Calculated properties

InScPt2Ga2 in P-3m1, at 2.5 GPa; hybrid DFT (HSE06); density of states within about 0.2 eV of the Fermi level 0.320 states/eV per atom
Sn2ZnCdTe4 in P3m1, -1% biaxial strain in the (0001) plane; r2SCAN+rVV10; volume 34.2 Å³ per atom
Na2AgAuS2 in P-6m2; SCAN (remark: doubtful: it includes the strain energy of another functional's geometry); formation energy -0.68 eV per atom
Cr4Ru in I4/m, -1% biaxial strain in the (100) plane; DFT (r2SCAN); lattice constant c 2.819 Å; density 8.814 g/cm³; mean distance to the nearest neighbour 2.431 Å; shortest distance from Ru to its first shell of neighbours 2.536 Å; longest distance from Ru to its first shell of neighbours 2.819 Å; strain normal to the (100) plane 0.984 %
La$_2$VNiO$_6$ in No. 148; hybrid DFT (HSE06) (remark: not the ground state); largest spin moment on one atom 1.693 μB
ScIn3C3 in P63/mmc; hybrid DFT (HSE06); theoretical band gap 1.11 eV
FeCoMn in No. 62, under uniaxial strain of +1% in the [010] direction; TM; density of states within about 0.4 eV of the Fermi level 1.263 states/eV per atom
Ba$_3$Sc$_2$Cr$_2$As$_2$O$_5$ in No. 139; DFT-PBEsol; volume 17.2 Å³ per atom
In$_2$HfC in No. 194; DFT-PBEsol; bulk modulus 104 GPa
AuAgCl$_6$ in No. 149, under biaxial strain of +2.25% in the (0001) plane; hybrid DFT (HSE06); volume 25.7 Å³ per atom
BiCrCl$_6$ in No. 5, magnetic moments in a 120° spiral; hybrid DFT (HSE06); largest spin moment on one atom 2.782 μB; energy relative to the parallel start -0.760 meV per Cr atom
CaAgTeBr in No. 166; DFT (LDA); theoretical smallest direct gap 1.730 eV